* orthorhombic Ti2Cu2Rb2P3N in Fmm2: MACE-MPA-0 (machine-learned potential) (remark: doubtful: the cell and its end members may not have kept one structure) mixing enthalpy with respect to P-4m2 RbCuTiN2 and P-4m2 RbCuTiP2 -14.10 meV per atom
* orthorhombic TiCuRbPN in Pmm2: PBE (remark: doubtful: it includes the strain energy of another functional's geometry) mixing enthalpy with respect to P-4m2 RbCuTiN2 and P-4m2 RbCuTiP2 15.88 meV per atom